r2SCAN meta-GGA predicts that BaSrSiO4 [P21/m, no. 11] has an electron band mass of 0.51 m0.